First-principles data

We ran DFT (r2SCAN) on atomic Zn incorporated interstitially in silicon-rich a-SiN:H ([H] = 13 at.%) (total charge 0, sample mean over the set of cells) (remark: the glass is a bond-switching model) and found that its total magnetic moment in the initial state of migration is 0 μ_B, its shortest interatomic distance to Zn in the initial state of migration is 1.50 Å and its glass strain energy at the initial minimum of the migration path is 4.68 eV.
We ran hybrid DFT (HSE06) on V_O near the m-HfO2(001)/a-SiO2 interface (in monoclinic HfO2, 5.9 Å from interface 1, at a 3-Hf coordinated site) (remark: one site in one model) and found that its total spin magnetisation in charge state +2 is 0.00 μ_B and its shortest Hf···Hf separation across the vacancy, charge state +2 is 3.60 Å.